Calculated properties

r²SCAN-D4//ωB97X-D3(BJ) run on AlH2(SH) → AlH2 + SH (gas phase) (remark: not checked against measurements) finished: bond cleavage energy at 0 K = 4.00 eV
DFT-r2SCAN run on tetragonal (P42/nmc) Hf0.5Zr0.5O2 with Ge on 6.25% of the cation sites, clamped to the polar phase's (001) plane at 0% biaxial strain, in its own lowest orientation, one quasi-random Hf15Zr15Ge2O64 cell (remark: not checked against measurements; the tetragonal cell is distorted, and is tetragonal only on average) finished: shortest lattice parameter of the pseudocubic cell = 5.028 angstrom, bpc (apc ≤ bpc ≤ cpc) = 5.075 angstrom, longest cell edge in the pseudocubic setting = 5.302 angstrom
r²SCAN+rVV10//rev-vdW-DF2 run on elementary step SiN* → N* + Si* on the Si-terminated Mo3Si(110) slab (remark: the same calculation in rev-vdW-DF2 missed its lab check) finished: activation barrier relative to the adsorbed reactant = 0.87 eV
r²SCAN-D4//ωB97X-D3(BJ) run on MnBr(CO)5 → MnBr(CO)4 + CO (gas phase) (remark: not checked against measurements) finished: bond cleavage energy at 0 K = 1.36 eV
ωB97X-D3(BJ) run on gas-phase reaction Al(CH3CH(CH3)O)(CH3)2 + Si(O)(OSiH3)3 → Al(CH3CH(CH2)O)(CH3)2 + Si(OH)(OSiH3)3, second reactant: a molecular model of a non-bridging oxygen, which is an Si-O radical; surface modeled: silica finished: q_Al (Hirshfeld, product 1) = 0.60 e, O–H internuclear separation for the new bond in the second-listed product = 0.96 angstrom, Mayer bond order of the second product's new oxygen–hydrogen bond = 0.93, reaction-site O charge in product 2 (Hirshfeld partitioning) = -0.31 e
PBE0-D3(BJ)/SMD//B3LYP-D4 with no outer waters run on aqueous conversion of [Fe(CH2N5)(H2O)5]⁺ (octahedral, quintet, ligand bound by 1 ring N) to [Fe(CH2N5)(H2O)4]⁺ (trigonal bipyramidal, quintet, ligand bound by 1 ring N), balanced by liquid water; ligand, in any protonation state: 5-aminotetrazolate (remark: not checked against measurements) finished: standard-state Gibbs free energy change (25 °C) = 7.0 kJ/mol
r²SCAN+rVV10 run on ZrO2 (Pca2₁), lattice-matched to the polar phase's (001) plane under +2% biaxial strain, in its own preferred orientation by energy finished: effective number of nearest neighbors of Zr = 6.6, mean bond length of zirconium atoms = 2.155 angstrom, effective number of nearest neighbors of O = 3.4, mean bond length of oxygen atoms = 2.154 angstrom
DFT-r2SCAN run on niobium in place of an ruthenium atom in amorphous Ru50Ta50, average over sites (remark: a learned potential made the glass) finished: net Bader charge of Nb = 0.74 e, VB(Nb) = 14.1 Å3, μ(Nb) = 0.0 μB, shortest interatomic distance from Nb = 2.52 angstrom